optB86b-vdW gives Ni2Si (Fm-3m) a lowest optical phonon frequency at Γ (imaginary shown as negative) of 240.7 cm^-1.